Computed values

[SevenNet-l3i5 (machine-learned potential)] tetragonal Ba3Ti2SnO9 [#123], ε_biax = +2.4% in the (100) plane: energy relative to the unstrained cell = 13.69 meV/atom, mean in-plane stress, positive in tension = 6.416 GPa
[PBE+D3(BJ)] trigonal ordered NbS0.75Se1.25 [#156], ε_biax = +3% in the (0001) plane: energy relative to the unstrained cell = 21.69 meV/atom, mean in-plane stress, positive in tension = 5.656 GPa
[SevenNet-l3i5 (machine-learned potential)] rhombohedral CoNiO2 [#166], ε_biax = -2.4% in the (11-20) plane (remark: doubtful: it relaxed to a cell whose proportions differ from the given one's by over 8%): energy relative to the unstrained cell = 8.054 meV/atom, mean in-plane stress, positive in tension = -5.556 GPa
[SevenNet-0 (machine-learned potential)] rhombohedral Li2HfWO6 [#146], +1.2% strain applied along the [0001] axis: energy relative to the unstrained cell = 0.813 meV/atom, uniaxial stress, positive in tension = 1.965 GPa